Q: What does DFT (r2SCAN) give for Al2SiTe in I-42d (temperature: 600, carriers: electrons, doping: 19)?
A: The n-type power factor anisotropy at 600 K (AMSET, best-axis peak over worst-axis value at the same doping) is 2.1, the peak n-type ZT at 600 K with an assumed lattice thermal conductivity is 0.97, the deformation potential Ξ of the conduction band is 2.3 eV, the clamped-ion permittivity ε∞ used for AMSET transport calculations is 9.7, the static dielectric constant used in AMSET is 12.0 and the effective PO phonon energy ħω_PO is 37 meV.

Q: What does DFT (r2SCAN) give for monoclinic GaAuTeS in Cc (temperature: 600, carriers: electrons, doping: 19)?
A: The n-type power factor anisotropy at 600 K (AMSET, best-axis peak over worst-axis value at the same doping) is 2.9, the peak n-type ZT at 600 K with an assumed lattice thermal conductivity is 0.58, the deformation potential Ξ of the conduction band is 1.1 eV and the clamped-ion permittivity ε∞ used for AMSET transport calculations is 8.6.